Q: What does DFT (PBEsol) give for RuPt2Ni (P4/mmm) (uniaxially strained by -3.6% along [110])?
A: The lattice parameter along the a axis is 3.711 Å, the c-axis lattice parameter is 3.855 Å, the calculated density is 17.21 g/cm3, the avg. NN distance r_NN is 2.573 Å, the shortest Pt–neighbor distance in the first coordination shell is 2.573 Å and the maximum distance from Pt to its first-shell neighbors is 2.675 Å.

Q: What does LAK give for BST 50/50 (P4/mmm)?
A: The calculated energy gap is 2.33 eV.
In the lab, Ba0.5Sr0.5TiO3 (alloy, Pm-3m) shows an optical gap of 3.2 eV (film, spin-coated at 8000 rpm on Si(100), annealed 850 C, reflectance Tauc plot).